DFT results

1. alpha-tungsten trioxide [P4/nmm], -1% biaxial strain in the (100) plane: DFT-r2SCAN (remark: doubtful) average electron effective mass 0.27 m₀; vs experiment: unstrained WO3 (P21/c): electron mass = 0.9 m_e (298 K, approximate value)
2. BiAgKCsBr₆ [F4̄3m], +2.25% biaxial strain in the (110) plane, other dimensions held: DFT-PBEsol (remark: doubtful) average electron effective mass 0.28 m₀